Computed values

| crystal | system | functional | remark | O 1s BE shift (initial state only) vs. mean O BE of the defect-free film [eV] | initial-state O 1s core-level binding energy shift relative to the same atom in the defect-free structure [eV] |
|---|---|---|---|---|---|
| amorphous form of InGaZnO$_{4}$ | O atom (bonded to 2 In and 2 Zn; 3.15 Å from the defect) at an O vacancy holding two H (charge +2; as one H on metal and a hydroxyl; the missing O was bonded to 1 In, 1 Ga and 1 Zn; nearest metals Zn at 1.9 Å, Ga at 2.0 Å, In at 2.5 Å, Ga at 2.7 Å and Ga at 3.1 Å) | r²SCAN | not checked against measurements; a learned potential made the glass; without the cell's charged background, about 0.2 eV higher per unit of positive charge; with the core hole its sign may differ | 0.48 | -0.02 |